crystal  system  method  remark  result
an O vacancy in amorphous In-Ga-Zn oxide (In:Ga:Zn = 5:1:3)  mean over O sites bonded to 1 In + 1 Ga + 2 Zn  r2SCAN meta-GGA  a learned potential made the glass; not checked against measurements  energy relative to the average O site (charge +2) 0.07 eV
H at an interstitial site in amorphous In-Ga-Zn oxide (In:Ga:Zn = 1:1:2 at. ratio)  mean over O sites coordinated by 2 In and 1 Zn  r2SCAN meta-GGA  a learned potential made the glass; not checked against measurements  energy relative to the average O site (charge +1) -0.37 eV